Computed values

## B3 Nb1 Zr1 (space group Cmcm)
r2SCAN results
states at the Fermi level: 0.15 per eV per atom

## Ca5 In2 Sb1 (space group I4/mcm)
r2SCAN results
states at the Fermi level: 0.68 per eV per atom

## In2 Rh3 Ti2 (space group R-3m)
r2SCAN results
states at the Fermi level: 0.37 per eV per atom

## Ga1 In4 Mg1 (space group C2/m)
r2SCAN results
states at the Fermi level: 0.39 per eV per atom

## Ag1 S3 Y1 Yb1 (space group C2/m)
r2SCAN results
states at the Fermi level: 0.41 per eV per atom

## Er11 In6 Si4 (space group I4/mmm)
r2SCAN results
states at the Fermi level: 0.44 per eV per atom

## Ag1 Pt6 Rh1 (space group P4/mmm)
r2SCAN results
states at the Fermi level: 0.96 per eV per atom

## HfTiRu2 (space group Fm-3m)
r2SCAN results
states at the Fermi level: 0.16 per eV per atom

## Al2 C1 Mn1 Ta3 (space group Fd-3m)
r2SCAN results
states at the Fermi level: 0.28 per eV per atom

## Al9 Cu2 Y1 (space group I41/amd)
r2SCAN results
states at the Fermi level: 0.46 per eV per atom

## Rh1 Sc1 Zr2 (space group Immm)
r2SCAN results
states at the Fermi level: 0.80 per eV per atom

## Ge2 Pt1 Sc2 (space group C2/m)
r2SCAN results
states at the Fermi level: 0.64 per eV per atom